DFT results

PET-OMat-S (machine-learned potential) gives FeIr2Rh2 (Cm) (remark: not the ground state) a V/N of 13.6 Å^3/atom. rVV10 predicts that GePTe3 (R-3) (-3% biaxial strain in the (0001) plane) has an E_strain of 12.01 meV/atom and a direction-averaged in-plane stress σip (positive for tension) of -2.086 GPa. r2SCAN+D3(BJ)-ATM+SOC gives Rb2BaThTe4 (P2/m) a V/N of 42.4 Å^3/atom. DFT-PBEsol gives half-Heusler VCoGe (remark: doubtful) a harmonic mean of the directional hole effective masses of 1.423 m_e. PET-OMAD-S (machine-learned potential) predicts that Y2ZrScP2 (Immm) (-1.6% biaxial strain in the (001) plane) has a V/N of 19.6 Å^3/atom. DFT-HSE06 gives SrCaSc2N2O2 (Pm) a calculated VBM–CBM gap of 3.08 eV. DFT-r2SCAN predicts that BaMg5P4 (P-3m1) (+1.5% uniaxial strain along [1-100]) has a lowest q = 0 optical phonon frequency ν_opt (minus sign if imaginary) of 71.60 cm^-1, an average ε∞ of 7.683 and a polarization-averaged long-wavelength refractive index of 2.772. DFT-PBEsol gives VPd (Pmma) (+1.5% uniaxial strain along [100]) a lowest q = 0 optical phonon frequency ν_opt (minus sign if imaginary) of 74.22 cm^-1. DFT-PBEsol gives MgRh3B (Pm-3m) (remark: without LO-TO splitting) a highest-frequency Γ mode without LO–TO splitting of 602 cm^-1. PET-OMat-S (machine-learned potential) predicts that TiIr5P (P4/mmm) (on the lattice of TiPt5P) has a lowest q = 0 optical phonon frequency ν_opt (minus sign if imaginary) of 77.79 cm^-1. r2SCAN+D3(BJ) gives InClBr2 (P1) (remark: without LO-TO splitting) a highest-frequency Γ mode without LO–TO splitting of 258 cm^-1. evGW0@PBEsol gives Rb2YBiTe4 (P2/m) a calculated VBM–CBM gap of 2.37 eV.